r2SCAN meta-GGA run on Ti2TaAu in P4/mmm finished: ρλ figure of merit along the worst transport axis = 11.3 ×10⁻¹⁶ Ω m²
r2SCAN meta-GGA run on Y2CrO6 in I-42m finished: average volume per atom = 13.5 Å^3/atom
r²SCAN+U run on triclinic V2O3F3 in P1 finished: magnetic moment = 0.12 Bohr magnetons per atom
r2SCAN meta-GGA run on monoclinic Ba3Sc2Ge4O14 in C2 finished: average volume per atom = 14.9 Å^3/atom
r²SCAN shifted to the HSE06 gap run on protoamphibole Mg7Si8O22F2 finished: long-wavelength refractive index = 1.56, electronic contribution to the dielectric constant = 2.43, 589 nm refractive index = 1.57, birefringence in the long-wavelength limit = 0.003, birefringence Δn at 589 nm = 0.003, Abbe coefficient = 85; vs observed: Mg7Si8O22F2 (cummingtonite, monoclinic): refractive index = 1.598 (at 589 nm, greatest principal value)
r2SCAN meta-GGA run on tetragonal MgZrSn in P4/nmm finished: ρλ figure of merit along the worst transport axis = 31.2 ×10⁻¹⁶ Ω m²
r2SCAN meta-GGA run on hexagonal YCu3Au2 in P6/mmm finished: Y-4d N(EF) per eV per Y atom = 0.68, Cu-3d N(EF) per eV per Cu atom = 0.13, Au-5d N(EF) per eV per Au atom = 0.071
r²SCAN+U run on tetragonal Mg3MnO4 in I4/mmm finished: VB1–VB2 splitting in the spin channel of the VBM = 0.25 eV
r2SCAN meta-GGA run on fcc Fe finished: real part of the dielectric constant at a wavelength of 633 nm = -6.6, dielectric loss factor ε″ at 633 nm wavelength = 17
r2SCAN meta-GGA run on rhombohedral YPuAs2 in R-3m finished: shortest Y–As bond length = 2.93 angstrom, shortest Pu–As bond length = 2.96 angstrom
r2SCAN meta-GGA run on orthorhombic TiMo in Pmmn finished: hyperbolic window width = 0.00 eV, avg. Im ε_inter for λ from 800 to 2500 nm = 52
r2SCAN meta-GGA run on SrZnSn(PO4)2 in P-1 finished: energy offset between the first and second valence bands = 0.24 eV